{"compound": "Hg2STe", "space_group": "P3m1", "system": "at 1.5 GPa", "method": "DFT-PBE", "lattice constant a [angstrom]": 4.417, "length of lattice vector c [angstrom]": 7.282, "calculated density [g cm⁻³]": 7.570, "mean NN distance [angstrom]": 2.642, "mean Hg-site bond distance (CN = 4) [angstrom]": 2.719}
{"compound": "lutetium pyrosilicate", "space_group": "Fd-3m", "system": "under uniaxial strain of +0.5% in the [110] direction", "method": "DFT-r2SCAN", "remark": "doubtful", "m_e* [mₑ]": 1.22}
{"compound": "Fe3Co2Pt", "space_group": "Cmmm", "method": "DFT-PBEsol", "average DOS within approximately ±0.2 eV of the Fermi level [states/eV per atom]": 1.020, "spin polarization near the Fermi level [%]": -71.09, "maximum local spin moment [μB]": 2.833}
{"compound": "HAlO2", "system": "free-standing 2D crystal", "method": "r2SCAN+D4", "remark": "doubtful: the differences between the cells may be largely numerical noise or rounding", "m_e* [mₑ]": 0.68}
{"compound": "kesterite CZTSe", "system": "under uniaxial strain of +2% in the [110] direction, other dimensions fixed", "method": "DFT-PBEsol", "mean NN distance [angstrom]": 2.436, "shortest center-to-vertex distance in the Sn coordination polyhedron [angstrom]": 2.600, "maximum first-shell Sn–neighbour separation r_max [angstrom]": 2.611}
{"compound": "TiMoCSi", "space_group": "R3m", "method": "TPSS", "calculated electronic band gap [eV]": 0.00}
{"compound": "Pt3NiGe2Si2", "space_group": "Pm", "system": "+3% isotropic strain within the (001) plane", "method": "DFT-PBEsol", "calculated electronic band gap [eV]": 0.00}
{"compound": "SnSi5Ge6", "space_group": "Pm", "method": "DFT-r2SCAN", "volume per atom [Å^3/atom]": 22.5}